{"formula": "InGaZnO4", "sg": "P2/m", "case": "Sn on Ga's site next to interstitial F, with its cations ordered, net spin 1 μB at charge +1 and 0 μB at charge 0", "xc": "r2SCAN meta-GGA", "remark": "one charge would lose its carrier to a band; such energies were too low in their lab check", "Eem for electron capture at q = +1 (vertical, if radiative) [eV]": 0.46, "vertical valence-band-to-defect transition energy, initial charge +1 [eV]": 1.34}
{"formula": "4H-silicon carbide", "case": "Mg_Si–C_i pair, Si site with quasi-cubic stacking, spin magnetic moments of 0 μB in the +2 charge state and 1 μB in the +1 charge state, with the +1 state in a metastable atomic configuration", "xc": "HSE06 hybrid DFT", "remark": "the same atoms are lower as another defect; such energies were too low in their lab check", "Eem for electron capture at q = +2 (vertical, if radiative) [eV]": 1.63, "E_opt (vertical), electron photoionization to the conduction band from charge +1 [eV]": 2.69, "vertical luminescence energy for valence-band hole capture, initial defect charge +1 [eV]": 0.45, "vertical valence-band-to-defect transition energy, initial charge +2 [eV]": 1.51}
{"formula": "β-Si3N4", "sg": "P63/m", "case": "B on Si's site next to a vacancy of N, on the N site with 3 Si neighbours at a mean 1.73 Å, net spin 1 μB at charge +1 and 0 μB at charge 0", "xc": "HSE06 hybrid DFT", "remark": "one charge is never the lowest (negative U); such energies were too low in their lab check", "Eem for electron capture at q = +1 (vertical, if radiative) [eV]": 3.31, "vertical valence-band-to-defect transition energy, initial charge +1 [eV]": 2.46}
{"formula": "monoclinic hafnium dioxide", "sg": "P21/c", "case": "Ba_Hf–F_O pair, 3-fold Hf-coordinated O site, mean distance 2.08 Å, total magnetic moment 1 μB for q = 0 and 0 μB for q = -1", "xc": "HISS", "remark": "one charge is never the lowest (negative U); such values missed their lab check", "Eem for electron capture at q = 0 (vertical, if radiative) [eV]": 2.97, "E_opt (vertical), electron photoionization to the conduction band from charge -1 [eV]": 6.14}
{"formula": "bixbyite indium sesquioxide", "sg": "Ia-3", "case": "Hf_In–v_O pair, 6-fold O-coordinated In site, mean distance 2.19 Å, total magnetic moment 1 μB for q = +2 and 0 μB for q = +1", "xc": "HISS", "remark": "the pair isn't bound at some charges; the host also self-traps holes; such values missed their lab check", "vertical luminescence energy for valence-band hole capture, initial defect charge +1 [eV]": 2.01}
{"formula": "HfZrO4 (HZO)", "sg": "Pc", "case": "La_Zr–v_O pair, O site, 1 Hf + 2 Zr neighbours at a mean 2.11 Å, net moment 0 μB at charge +1 and 1 μB at charge 0", "xc": "HISS", "remark": "such values missed their lab check", "Eem for electron capture at q = +1 (vertical, if radiative) [eV]": 0.72, "E_opt (vertical), electron photoionization to the conduction band from charge 0 [eV]": 3.12}
{"formula": "diamond-cubic germanium", "sg": "Fd-3m", "case": "Bi_Ge–P_Ge pair, total magnetic moment 1 μB for q = +1 and 0 μB for q = 0", "xc": "HISS", "remark": "one charge is never the lowest (negative U); it has rearranged away from the named sites; such values missed their lab check", "Eem for electron capture at q = +1 (vertical, if radiative) [eV]": 0.23, "vertical valence-band-to-defect transition energy, initial charge +1 [eV]": 0.83}
{"formula": "monoclinic gallia", "case": "point defect Cd_Ga, 6-fold O-coordinated Ga site, mean distance 2.00 Å, total magnetic moment 2 μB for q = +1 and 1 μB for q = 0", "xc": "r2SCAN meta-GGA", "remark": "such energies were too low in their lab check", "Eem for electron capture at q = +1 (vertical, if radiative) [eV]": 2.46}
{"formula": "wurtzite aluminum nitride", "case": "O_N–H_i pair, total magnetic moment 1 μB for q = +1 and 0 μB for q = 0", "xc": "r2SCAN meta-GGA", "remark": "one charge is never the lowest (negative U); such energies were too low in their lab check", "Eem for electron capture at q = +1 (vertical, if radiative) [eV]": 2.48, "vertical valence-band-to-defect transition energy, initial charge +1 [eV]": 2.42}
{"formula": "baddeleyite (zirconium oxide)", "case": "point defect C_i, spin state with total moment 1 μB for defect charge -1 and 0 μB for defect charge -2, metastable form of the defect at charge -2", "xc": "DD-r²SCAN", "remark": "one charge is never the lowest (negative U); the host also self-traps holes; such values missed their lab check", "vertical luminescence energy for valence-band hole capture, initial defect charge -2 [eV]": 2.93, "vertical valence-band-to-defect transition energy, initial charge -1 [eV]": 5.36}
{"formula": "anatase titania", "sg": "I41/amd", "case": "point defect Bi_Ti, total magnetic moment 1 μB for q = 0 and 0 μB for q = -1", "xc": "DD-r²SCAN", "remark": "one charge is never the lowest (negative U); such values missed their lab check", "Eem for electron capture at q = 0 (vertical, if radiative) [eV]": 0.52, "E_opt (vertical), electron photoionization to the conduction band from charge -1 [eV]": 2.35}
{"formula": "C (carbon)", "sg": "Fd-3m", "case": "Al_C–v_C pair, total magnetic moment 1 μB for q = 0 and 2 μB for q = -1", "xc": "HISS", "remark": "such values missed their lab check", "Eem for electron capture at q = 0 (vertical, if radiative) [eV]": 4.17, "E_opt (vertical), electron photoionization to the conduction band from charge -1 [eV]": 4.86, "vertical luminescence energy for valence-band hole capture, initial defect charge -1 [eV]": 1.16, "vertical valence-band-to-defect transition energy, initial charge 0 [eV]": 1.85}